DFT results

1. *AlF₂ → *AlF + *F on the Al/Co-terminated CoAl(110) facet: rev-vdW-DF2 (remark: this method missed its lab check) transition-state energy relative to the adsorbed reactant 0.66 eV
2. a-In–Ga–Zn–O with cation ratio In:Ga:Zn = 5:1:6, Ga atom (bonded to 4 O at 1.79 to 1.90 Å), quenched sample no. 2, free of defects: LAK on r²SCAN geometries (remark: such values missed their lab check; a learned potential made the glass) quadrupole interaction constant C_Q of the ⁷¹Ga nucleus 19.2 MHz
3. gas-phase reaction Ru(Me-amd)2(CO)2 → RuH(Me-amd)(CO)2 + CH3NC(CH3)NCH2, Me-amd: N,N'-dimethylacetamidinate: CCSD(T)//PBE0-D3(BJ) (remark: the same calculation in ωB97M-V missed its lab check on main-group barriers; the saddle lies below the separated products; a bond opens before this saddle, over an unknown barrier) activation enthalpy at 298 K (one step) 122.2 kJ/mol
4. amorphous In₃GaZn₂O₈ with an amorphous HfO₂ overlayer, Zn atom (bonded to 3 O at 1.90 to 1.98 Å and 1 F at 1.99 Å; bonded to the added F; 1.4 Å into the amorphous In3GaZn2O8 from the interface) at an O vacancy with added F (charge +1; 0.6 Å into the amorphous In3GaZn2O8 from the interface) in a stack: PBEsol ΔSCF on HSE06 geometries (remark: atoms' shifts narrowly missed their lab check; one small model of the interface; includes a wider rearrangement of the stack) ΔE_B(Zn 2p) referenced to the average line position inside the a-In₃GaZn₂O₈ layer without the defect 0.43 eV, ΔE_init(Zn 2p) relative to the mean binding energy inside defect-free a-In₃GaZn₂O₈ 0.38 eV, Zn 2p CLS, screening part (ref. mean line inside defect-free a-In₃GaZn₂O₈) 0.05 eV